First-principles data

trigonal CdHg2Zn3Se6 (P3m1, trigonal)
functional: DFT-r2SCAN
remark: without LO-TO splitting
highest zone-center phonon: 233 cm⁻¹

trigonal HfSn4S6Se4 (P3m1, trigonal), +1.5% biaxial strain in the (0001) plane
functional: rVV10
volume: 25 Å³ per atom

tetragonal ZrTi2Ru (P4/mmm, tetragonal)
functional: PET-OMat-S (machine-learned potential)
remark: without LO-TO splitting
highest zone-center phonon: 267 cm⁻¹

SrPdF6 (Fm-3m)
functional: DFT-PBEsol
remark: doubtful
electron effective mass: 1.55 electron masses

ZnPb4SSe4 (Imm2)
functional: HISS
remark: doubtful
hole mass (harmonic mean over directions): 0.207 m_e

tetragonal BeHg3S4 (I-42m, tetragonal), +0.5% biaxial strain in the (001) plane
functional: DFT-HSE06
volume: 22 Å³ per atom

tetragonal HfRu2Si2 (I4/mmm, tetragonal)
functional: PET-OMat-S (machine-learned potential)
bulk modulus: 193 GPa

rhombohedral WSTe (R3m, rhombohedral), -1% biaxial strain in the (0001) plane
functional: HSE06+D3(BJ)
calculated smallest direct gap: 2.065 eV

orthorhombic Al2B3N4As (Imm2, orthorhombic)
functional: PET-OMAD-S (machine-learned potential)
remark: without LO-TO splitting
highest zone-center phonon: 972 cm⁻¹

RbCaBr3 (Pm-3m)
functional: QSGW
calculated smallest direct gap: 7.813 eV

tetragonal Mo3Si4 (I4/mmm, tetragonal)
functional: WC
density of states within about 0.2 eV of the Fermi level: 0.251 states/eV per atom

tetragonal Ru2CuAl (P4mm, tetragonal)
functional: HISS
volume: 13 Å³ per atom

rhombohedral ZrHgTe2 (R-3m, rhombohedral)
functional: DFT-r2SCAN
density: 6.894 g/cm³
mean distance to the nearest neighbour: 3.128 Å
lattice constant a: 3.992 Å
lattice constant c: 28.64 Å
mean distance from the Te site to its 3 nearest neighbours: 2.912 Å

rhombohedral Sn5SSe3Te (R3m, rhombohedral), on the lattice of Ge5SSe3Te
functional: r2SCAN+SOC
calculated band gap: 0.0 eV

tetragonal Nb2Se (P4/nmm, tetragonal)
functional: rVV10
remark: without LO-TO splitting
highest zone-center phonon: 252 cm⁻¹

tetragonal Ti2Nb4NiRu5 (I4/mmm, tetragonal)
functional: DFT-PBEsol
density of states within about 0.4 eV of the Fermi level: 0.827 states/eV per atom
shear modulus (Hill average): 72.25 GPa
Young's modulus (Hill average): 196.9 GPa
highest zone-centre vibration of the computed cell: 305.7 cm⁻¹
Poisson's ratio (Hill average): 0.363
longitudinal speed of sound in a polycrystal: 5.897 km/s